| crystal | symmetry | theory | result |
|---|---|---|---|
| Pt1 S4 Sn1 | P-3m1 | r2SCAN+D3(BJ) | theoretical lowest direct bandgap 1.699 eV |
| Cd4 Te5 Zn1 | I-4m2 | DFT-PBEsol | heat of formation -0.38 eV/atom |